[CCSD(T)//PBE0-D3(BJ)] gas-phase reaction Ru(MeCp)(dmpd) → Ru(MeCp) + dmpd, dmpd: 2,4-dimethylpentadienyl (remark: not checked against measurements): bond dissociation enthalpy, ΔH_298 = 538.7 kJ/mol
[r2SCAN-D4//PBE0-D3(BJ)] gas-phase reaction NbF4(hmds) → NbF4 + hmds, hmds: bis(trimethylsilyl)amido (remark: not checked against measurements): bond dissociation enthalpy, ΔH_298 = 377.3 kJ/mol
[PBE0-D3(BJ)] gas-phase reaction SI2 → SI + I (remark: not checked against measurements; spin-orbit coupling is treated only roughly): bond dissociation enthalpy, ΔH_298 = 153.6 kJ/mol, entropy change of the reaction at 298 K and 1 bar = 114 J/(mol K)
[ωB97M(2)//PBE0-D3(BJ)] gas-phase reaction Co(CO)3(NO) → Co(CO)3 + NO (remark: not checked against measurements; the functionals disagree widely; far from the other functionals): bond dissociation enthalpy, ΔH_298 = 322.4 kJ/mol
[PBE0-D3(BJ)] gas-phase reaction InCl3(NH2Me) → InCl3 + MeNH2 (remark: this method missed its lab check): bond dissociation enthalpy, ΔH_298 = 133.4 kJ/mol, entropy change of the reaction at 298 K and 1 bar = 148 J/(mol K)
[CCSD(T)//PBE0-D3(BJ)] gas-phase reaction Si(iPr)(OMe)3 → Si(OMe)3 + iPr: bond dissociation enthalpy, ΔH_298 = 377.2 kJ/mol
[ωB97M-V//PBE0-D3(BJ)] gas-phase reaction YCp2H → YCp2 + H (remark: not checked against measurements): bond dissociation enthalpy, ΔH_298 = 321.8 kJ/mol, G(products) − G(reactants) at 298 K and 1 bar = 290 kJ/mol, G(products) − G(reactants) at 500 K and 1 bar = 268 kJ/mol, G(products) − G(reactants) at 700 K and 1 bar = 245 kJ/mol
[ωB97M(2)//PBE0-D3(BJ)] gas-phase reaction Zr(NH2)2(NMe2)2 → Zr(NH2)(NMe2)2 + NH2 (remark: not checked against measurements): bond dissociation enthalpy, ΔH_298 = 415.4 kJ/mol
[PBE0-D3(BJ)] the gas-phase reaction SeH(SH) → SeH + SH (remark: not checked against measurements): bond dissociation enthalpy, ΔH_298 = 239.3 kJ/mol, entropy change of the reaction at 298 K and 1 bar = 124 J/(mol K)
[r2SCAN-D4//PBE0-D3(BJ)] the gas-phase reaction SnH(NMe2)3 → Sn(NMe2)3 + H: bond dissociation enthalpy, ΔH_298 = 247.1 kJ/mol
[ωB97M-V//PBE0-D3(BJ)] gas-phase reaction GaCl3(SMe2) → GaCl3 + Me2S (remark: this method missed its lab check): bond dissociation enthalpy, ΔH_298 = 110.0 kJ/mol, G(products) − G(reactants) at 298 K and 1 bar = 64 kJ/mol, G(products) − G(reactants) at 500 K and 1 bar = 31 kJ/mol, G(products) − G(reactants) at 700 K and 1 bar = -1 kJ/mol
[ωB97M-V//PBE0-D3(BJ)] gas-phase reaction HfHCl3 → HfCl3 + H (remark: not checked against measurements): bond dissociation enthalpy, ΔH_298 = 320.2 kJ/mol, G(products) − G(reactants) at 298 K and 1 bar = 287 kJ/mol, G(products) − G(reactants) at 500 K and 1 bar = 264 kJ/mol, G(products) − G(reactants) at 700 K and 1 bar = 242 kJ/mol
[CCSD(T)//PBE0-D3(BJ)] gas-phase reaction SnH3(OiPr) → SnH3 + OiPr (remark: not checked against measurements): bond dissociation enthalpy, ΔH_298 = 334.9 kJ/mol
[ωB97M-V//PBE0-D3(BJ)] gas-phase reaction AsCl2(OH) → AsCl2 + OH (remark: not checked against measurements): bond dissociation enthalpy, ΔH_298 = 353.0 kJ/mol, G(products) − G(reactants) at 298 K and 1 bar = 308 kJ/mol, G(products) − G(reactants) at 500 K and 1 bar = 277 kJ/mol, G(products) − G(reactants) at 700 K and 1 bar = 246 kJ/mol
[CCSD(T)//PBE0-D3(BJ)] gas-phase reaction AlEt3(NCMe) → AlEt3 + MeCN, NCMe: acetonitrile: bond dissociation enthalpy, ΔH_298 = 74.3 kJ/mol
[CCSD(T)//PBE0-D3(BJ)] gas-phase reaction HfF4 → HfF3 + F (remark: not checked against measurements): bond dissociation enthalpy, ΔH_298 = 674.3 kJ/mol
[PBE0-D3(BJ)] the gas-phase reaction Cu(dmap)2 → Cu(dmap) + dmap, dmap: 1-dimethylamino-2-propoxo (remark: not checked against measurements): bond dissociation enthalpy, ΔH_298 = 349.0 kJ/mol, entropy change of the reaction at 298 K and 1 bar = 225 J/(mol K)
[ωB97M-V//PBE0-D3(BJ)] gas-phase reaction GeCl3(NEtMe) → GeCl2(NEtMe) + Cl: bond dissociation enthalpy, ΔH_298 = 369.4 kJ/mol, G(products) − G(reactants) at 298 K and 1 bar = 326 kJ/mol, G(products) − G(reactants) at 500 K and 1 bar = 297 kJ/mol, G(products) − G(reactants) at 700 K and 1 bar = 267 kJ/mol
[ωB97M-V//PBE0-D3(BJ)] gas-phase reaction WMe5 → WMe4 + Me: bond dissociation enthalpy, ΔH_298 = 167.6 kJ/mol, G(products) − G(reactants) at 298 K and 1 bar = 123 kJ/mol, G(products) − G(reactants) at 500 K and 1 bar = 91 kJ/mol, G(products) − G(reactants) at 700 K and 1 bar = 60 kJ/mol
[ωB97M(2)//PBE0-D3(BJ)] the gas-phase reaction BiCl2(NEtMe) → BiCl2 + NEtMe (remark: not checked against measurements): bond dissociation enthalpy, ΔH_298 = 196.8 kJ/mol
[ωB97M(2)//PBE0-D3(BJ)] gas-phase reaction SnMe3(Me-amd) → SnMe2(Me-amd) + Me, Me-amd: N,N'-dimethylacetamidinato: bond dissociation enthalpy, ΔH_298 = 292.2 kJ/mol
[ωB97M(2)//PBE0-D3(BJ)] gas-phase reaction W(CO)5(PH3) → W(CO)4(PH3) + CO (remark: this method missed its lab check): bond dissociation enthalpy, ΔH_298 = 196.3 kJ/mol
[ωB97M(2)//PBE0-D3(BJ)] gas-phase reaction RhCl3 → RhCl2 + Cl (remark: not checked against measurements; a ground state's spin is unsure): bond dissociation enthalpy, ΔH_298 = 212.4 kJ/mol
[r2SCAN-D4//PBE0-D3(BJ)] the gas-phase reaction Co(C5Me5)2 → Co(C5Me5) + C5Me5 (remark: not checked against measurements; a ground state's spin is unsure): bond dissociation enthalpy, ΔH_298 = 407.2 kJ/mol
[ωB97M(2)//PBE0-D3(BJ)] gas-phase reaction ZnMe(NHtBu) → ZnMe + NHtBu (remark: not checked against measurements): bond dissociation enthalpy, ΔH_298 = 338.9 kJ/mol
[CCSD(T)//PBE0-D3(BJ)] gas-phase reaction IrCl4 → IrCl3 + Cl (remark: not checked against measurements; a ground state's spin is unsure; a large T1 diagnostic; the program warned about an electronic state): bond dissociation enthalpy, ΔH_298 = 231.5 kJ/mol
[ωB97M-V//PBE0-D3(BJ)] gas-phase reaction TiCl2(OiPr)2 → TiCl(OiPr)2 + Cl: bond dissociation enthalpy, ΔH_298 = 392.7 kJ/mol, G(products) − G(reactants) at 298 K and 1 bar = 349 kJ/mol, G(products) − G(reactants) at 500 K and 1 bar = 319 kJ/mol, G(products) − G(reactants) at 700 K and 1 bar = 288 kJ/mol
[CCSD(T)//PBE0-D3(BJ)] gas-phase reaction Sn(OMe)4 → Sn(OMe)3 + OMe (remark: not checked against measurements): bond dissociation enthalpy, ΔH_298 = 315.8 kJ/mol
[ωB97M-V//PBE0-D3(BJ)] gas-phase reaction Ni(CO)3(N2) → Ni(CO)2(N2) + CO (remark: this method missed its lab check; unsure, as CCSD(T) disagrees): bond dissociation enthalpy, ΔH_298 = 93.2 kJ/mol, G(products) − G(reactants) at 298 K and 1 bar = 47 kJ/mol, G(products) − G(reactants) at 500 K and 1 bar = 15 kJ/mol, G(products) − G(reactants) at 700 K and 1 bar = -16 kJ/mol
[CCSD(T)//PBE0-D3(BJ)] gas-phase reaction GeCl3(NC4H8) → GeCl3 + NC4H8, NC4H8: pyrrolidino (remark: not checked against measurements): bond dissociation enthalpy, ΔH_298 = 312.6 kJ/mol
[r2SCAN-D4//PBE0-D3(BJ)] gas-phase reaction AlCl2(NHEt) → AlCl2 + NHEt (remark: not checked against measurements): bond dissociation enthalpy, ΔH_298 = 388.7 kJ/mol
[CCSD(T)//PBE0-D3(BJ)] gas-phase reaction MoCpH(CO)3 → MoH(CO)3 + Cp (remark: not checked against measurements): bond dissociation enthalpy, ΔH_298 = 516.6 kJ/mol